Q: What does HSE06 on r²SCAN geometries give for an O atom (bonded to 1 In, 1 Ga and 2 Zn; 3.39 Å from the defect) at an O vacancy (charge 0; the missing O was bonded to 4 Zn; nearest metals Zn at 1.6 Å, Zn at 1.6 Å, Zn at 1.7 Å, Zn at 2.1 Å and Ga at 3.5 Å) in amorphous In-Ga-Zn oxide (In:Ga:Zn = 5:1:6) (remark: such values missed their lab check; a learned potential made the glass)?
A: The NQCC C_Q for ¹⁷O is -1.54 MHz.

Task: estimate the rev-vdW-DF2 result for the reaction cyclo[CH2CH2CH2CH2CH2CH2]* → cyclo[CH2CH2CH2CH2CH2CH]* + H* on Si/Ti-terminated C54-TiSi2(131) (axes a < b < c).
Answer: C–H distance in the transition state, breaking bond 1.85 Å, imaginary frequency of the transition state (magnitude, rigid slab) 144 cm^-1, Bader charge on the adsorbate in the transition state (net) -0.75 e and zero-point energy correction to the forward activation energy -0.20 eV

Task: estimate the r²SCAN result for the La–vacancy complex (La_{Zr}–V_{O}) in ordered Hf₀.₅Zr₀.₅O₂ (Pc, monoclinic) (polar orthorhombic phase, Hf and Zr in alternate (001) planes, charge -1, on the O site with 2 Zr at 2.04 to 2.16 Å and 1 Hf at 2.13 Å) (remark: the vacancy's electrons may be shared out unevenly).
Answer: Bader charge on a single O atom at 3.7 Å from the defect centre -1.36 e

Task: estimate the r²SCAN result for an In atom (with a share of the trapped electrons; neighbours O at 2.14, 2.16 and 2.18 Å; nearest metal In at 2.96 Å; 3.56 Å from the defect) at interstitial H (charge -1; as a hydroxyl; nearest metals In at 2.5 Å, Zn at 2.7 Å, Zn at 2.7 Å, In at 3.6 Å and Ga at 3.6 Å) in low-density a-InGaZnO₄ (ρ = 4.75 g/cm³) (remark: a learned potential made the glass; metals trap two of the electrons, and in HSE06 such forms are almost never as stable as charge +1).
Answer: excess s-electron population in the atomic sphere over that of the same atom in the absence of the defect 0.17

Q: What does r²SCAN give for a Zn atom (bonded to 5 O; 2.49 Å from the defect) at interstitial H (charge +1; as a hydroxyl; nearest metals Zn at 2.3 Å, Ga at 2.5 Å, Zn at 2.5 Å, In at 2.7 Å and Ga at 2.9 Å) in a-In–Ga–Zn–O with cation ratio In:Ga:Zn = 2:1:2 (remark: such values missed their lab check; a learned potential made the glass)?
A: The nuclear quadrupole coupling constant C_Q of ⁶⁷Zn is 27.5 MHz and the EFG tensor asymmetry is 0.44.

Task: estimate the r²SCAN on HSE06 geometries result for Ni on the Ti site in anatase TiO₂ (I4₁/amd, tetragonal) (charge +1, spin 1/2, about Cs symmetry, nucleus: Ni with 6 O at 1.84 to 1.88 Å, part of the defect, 1.84 Å from the atom with the most spin) (remark: a lower, rearranged state exists).
Answer: spin-up minus spin-down electron count in the atom's Voronoi cell 0.019 electrons

Q: What does r²SCAN give for Al on As's site in zinc-blende AlAs (F-43m) (net spin 2 μB at charge 0 and 1 μB at charge -1) (remark: this method missed its lab check)?
A: The acceptor level (0/−1) above Ev is 0.97 eV and the acceptor level (0/−1) below Ec is 0.84 eV.

Task: estimate the DD-PBE0 on HSE06 geometries result for the Y–Zr complex (Y_{Al}–Zr_{Al}) in AlN (charge -1, spin 1, about Cs symmetry, nucleus: Al with 4 N at 1.86 to 1.89 Å, 2.91 Å from the atom with the most spin, mean of 2 alike) (remark: sensitive to the k-mesh; the isotropic part lacks core polarization).
Answer: isotropic hyperfine parameter a for ²⁷Al 2.41 MHz and axial part b of the aluminum-27 hyperfine interaction (A∥ = A_iso + 2b) 0.95 MHz

Q: What does PBEsol ΔSCF on r²SCAN+rVV10 geometries give for a C atom (in a molecule with no bond to the surface; bonded to 3 H and C; one of 4 alike) of intact adsorbed Si(OEt)4 on hydroxyl-terminated α-Al₂O₃(0001) at a bridging OH coverage of 15.3 nm⁻² (coverage 0.73 per nm²) (remark: not checked against measurements)?
A: The C 1s BE shift relative to C bonded to 3 H and C in isolated gas-phase Si(OEt)4 is -0.85 eV.

Q: What does RPBE//rev-vdW-DF2 give for the reaction CH3CH(CH3)OH* → CH3CH(CH2)OH* + H* on Mo(110) precovered with 2.3 (Cp) per nm² (1.75 nm² cell) (remark: any barrier to entering the layer is left out)?
A: The ETS relative to the gas-phase reactant is 1.41 eV.

Task: estimate the r²SCAN+rVV10 result for 2-propanol adsorbed on bare Pt(111) (coverage 0.94 per nm², intact).
Answer: deformation energy of the surface 0.03 eV, distortion energy of the adsorbate, E_dist,ads 0.04 eV, adsorbate-surface interaction energy E_int at the adsorbed geometry -0.98 eV and Ec^nl contribution to E_ads -0.39 eV

Task: estimate the r²SCAN+rVV10 result for a gain peak (mostly the symmetric Ge-H stretch of GeH2 bonded to Ge) in the infrared difference spectrum (after less before, reacting groups only, field normal to the surface, 20 cm-1 line width) of the step Ge2H6(g) → Ge2H5* + H* (at neighbouring atoms of two dimers in one row (bare Si and bare Ge)) on bare Si(001) slab with the (2×1) reconstruction (2.4 nm² cell) (remark: not checked against measurements; the product may have lower forms).
Answer: per-cell gain in infrared absorption intensity, given as that of one equally tall line 36 km/mol

Q: What does r²SCAN give for CuBe (Pm3̄m, cubic) (in tension along [111], other stresses relaxed)?
A: The smallest Christoffel matrix eigenvalue ρv² over all directions at 7.5% tensile strain is 20.4 GPa and the smallest Christoffel matrix eigenvalue ρv² over all directions at 10% tensile strain is 14.7 GPa.

Task: estimate the r²SCAN with a full core hole result for an O atom (neighbours Ga at 1.82 Å (which has 4 O), Ga at 1.83 Å (4 O), Zn at 2.11 Å (5 O); 2.65 Å from the defect) at an O vacancy (charge +2; the missing O was bonded to 3 Ga; nearest metals Ga at 2.3 Å, Ga at 2.3 Å, Ga at 2.6 Å, Ga at 2.8 Å and Ga at 3.5 Å) in amorphous GaZnO_x (Ga/Zn = 5/1) (1 eV broadening, energy scale calibrated to ZnO's measured peak) (remark: such values missed their lab check; a learned potential made the glass).
Answer: O K-edge onset energy (σ = 0.25 Mb) 532.22 eV, E_centroid (O K-edge XAS, 528–548 eV) 538.64 eV, energy of the 1st of 2 peaks in the oxygen K-edge X-ray absorption spectrum 534.0 eV and O K-edge photoabsorption peak location (no. 2 of 2) 541.6 eV

Q: What does DD-r²SCAN give for the Mg–H complex (Mg_{Hf}–Hᵢ) in monoclinic HfO₂ (P2₁/c, monoclinic) (net spin 1 μB at charge -2 and 0 μB at charge -3, in a metastable form at charge -2) (remark: one charge is never the lowest (negative U); the pair isn't bound at some charges)?
A: The triple acceptor level (−2/−3) above Ev is 3.73 eV and the triple acceptor level (−2/−3) below Ec is 2.85 eV.

Q: What does HSE06 ΔSCF on r²SCAN+rVV10 geometries give for a surface O atom (bonded to 2 Ga, and to Hf of the adsorbate; 0.1 Å below the adsorbate-free surface's top heavy atom; one of 2 alike) beside intact adsorbed HfCp(NMe2)3 on bare β-Ga2O3(010) (coverage 0.73 per nm²) (remark: its lab check passed, but had no case like this; the surface is metastable, as it has a lower form; partly dissociated, with a bond stretched by over 18%; a bond of the surface opens)?
A: The EB(O 1s) (adsorbate-free surface E_vac = 0, calibrated to one experimental line) is 536.41 eV and the ΔEB(O 1s) relative to the substrate line is 0.11 eV.